Calculated properties

Si28B24N54C8H10 model of amorphous SiBCN with 8 at.% hydrogen, reaction B-C + NH3 → B-NH2 + H-C of one molecule with one B-C bond, at one 1.57 Å bond picked as typical, with the attacked B bonded to 2 N and 1 C, and the leaving C to 2 B and 2 Si at angles of 108°, 113° and 114° to the bond, in the product by r²SCAN+rVV10 (remark: the glass is a bond-switching model) -> Bader effective charge of the B being attacked 2.27 e, partial charge (Bader) on the leaving C -2.11 e, Bader effective charge of the N atom originating from the molecule -1.61 e, Bader effective charge of the H atom that undergoes transfer -0.01 e